DFT results

thiourea (CH4N2S) (space group Pnma, #62) by r2SCAN+rVV10 -> mean Bader basin volume (C) 7.0 Å³, mean Bader basin volume (H) 3.1 Å³, mean Bader basin volume (N) 16.9 Å³, mean Bader basin volume (S) 29.6 Å³
Ni-Zn compound Ni2Zn5 (space group P4/mbm, #127) by DFT-r2SCAN -> mean Bader basin volume (Ni) 12.5 Å³, mean Bader basin volume (Zn) 13.3 Å³
Ba5Au2N2 (space group C2/m) by r2SCAN+rVV10 -> mean Bader basin volume (Ba) 35.6 Å³, mean Bader basin volume (Au) 38.9 Å³, mean Bader basin volume (N) 23.1 Å³
Cs3Zr2P5S18 (space group Cc) by r2SCAN+rVV10 -> mean Bader basin volume (Cs) 39.6 Å³, mean Bader basin volume (Zr) 12.5 Å³, mean Bader basin volume (P) 10.0 Å³, mean Bader basin volume (S) 31.5 Å³
HfNi11P (space group C2/m) by DFT-r2SCAN -> mean Bader basin volume (Hf) 12.9 Å³, mean Bader basin volume (Ni) 11.0 Å³, mean Bader basin volume (P) 12.5 Å³
cubic sodium aluminum hexahydride by DFT-r2SCAN -> mean Bader basin volume (Na) 9.6 Å³, mean Bader basin volume (Al) 4.4 Å³, mean Bader basin volume (H) 13.4 Å³
Mg2Co5AlB2 (magnesium cobalt aluminum boride) (space group P4/mbm, #127) by DFT-r2SCAN -> mean Bader basin volume (Mg) 4.9 Å³, mean Bader basin volume (Co) 14.6 Å³, mean Bader basin volume (Al) 6.2 Å³, mean Bader basin volume (B) 8.2 Å³
Sc-Cr-Mn compound ScCrMn (space group I212121, #24) by DFT-r2SCAN -> mean Bader basin volume (Sc) 12.9 Å³, mean Bader basin volume (Cr) 20.4 Å³, mean Bader basin volume (Mn) 20.7 Å³